Calculated properties

Ga3In4As4Sb3 (R3m), at 8 GPa by DFT (r2SCAN) → relative volume change -10.51 %
Tl4CdHgSi2Se8 (P-42m) by MVS (remark: doubtful) → imaginary part of the refractive index at 589 nm 0.057
N-niobia, biaxial ε<sub>∥</sub> = -1.5%, (100) plane by HISS → theoretical energy gap 4.0 eV [experiment: Nb2O5 (phase not stated): band gap = 3.4 eV (n-type)]
calcium rhodium germanide (CaRh<sub>3</sub>Ge<sub>2</sub>) (P6/mmm), -2% [0001] uniaxial strain by rSCAN (remark: doubtful: the k-mesh, or the interpolation on it, may be too coarse) → N(E) within ~0.2 eV of E<sub>F</sub> 0.295 states/eV per atom